Calculated properties

With r2SCAN, we obtain for CoRhIn4 (Pmmm) (superlattice with 1/1 periodicity) a density of states within about 0.4 eV of the Fermi level of 0.555 states/eV per atom.
Calculations on Ta2NbMo3 (R-3m) with PET-OMAD-S (machine-learned potential) yield a formation energy of 0.04 eV/atom.
With PBEsol, we obtain for Y3AsTe2 (P-3m1) a formation energy of -1.49 eV/atom.
Calculations on Sc3Bi2Te (P-3m1) with PET-OMAD-S (machine-learned potential) yield a shear modulus (Hill average) of 38.35 GPa, a Young's modulus (Hill average) of 95.98 GPa, an elastic constant C11 of 113.0 GPa, an elastic constant C12 of 32.13 GPa, an elastic constant C13 of 48.07 GPa and an elastic constant C33 of 96.27 GPa.
With HSE06, we obtain for Ni2PdPtSi2 (P4mm) (1 + 1 superlattice) a volume of 12.5 Å³/atom.
Measurements on Nb3Pt (Pm-3n) find a band gap of 0 eV (A15, a metal, no gap). With HSE06, we obtain for Cr3Si-type Nb3Pt a theoretical band gap of 0.00 eV.
Calculations on TaNbS4 (R3m) (2 + 2 superlattice) with rVV10 yield a density of states within about 0.4 eV of the Fermi level of 0.576 states/eV per atom.
With PET-MAD-S 1.6 (machine-learned potential), we obtain for BaLiAs (Cmcm) a volume of 31.3 Å³/atom.